We ran r2SCAN meta-GGA on Ca4Zn4As3PH4 (Cm) and found that its mean distance from P to its 3 nearest neighbours is 2.421 Å and its mean distance from As to its 3 nearest neighbours is 2.479 Å.